Calculations on HfMo2O8 [#163] (scheme: MBD-FI, parts: layers) with HSE06 without dispersion (on r2SCAN+rVV10's structures) yield an E_exf (HSE06, no dispersion) of 3.9 meV/Å^2.
Calculations on GaAlTeSe [P63mc] (scheme: MBD-FI, parts: layers) with HSE06 without dispersion (on r2SCAN+D4's structures) yield an E_exf (HSE06, no dispersion) of -1.0 meV/Å^2.